[HISS] monoclinic KLiZnO₂ [C2/m], (1 1 0)-oriented surface, 9.4 Å thin film: theoretical lowest direct band-gap energy E_dir = 3.725 eV
[DFT (LDA)] tetragonal NaTl₂MnCl₆ [I4/m]: largest single-site spin moment (m_max) = 3.670 Bohr magnetons